Calculated properties

r2SCAN+rVV10 with HSE06 band edges predicts that Fm-3m KCl(100) on F-43m GaN(100) has a VBM of the film relative to the substrate of -3.09 eV and a CBM of the film relative to the substrate of 0.498 eV.
r2SCAN+rVV10 gives hexagonal YCuO2(11-22) with a cubic platinum(100) overlayer a shortest interatomic distance across the interface of 2.07 Å and an interface dipole Δ of 2.12 eV.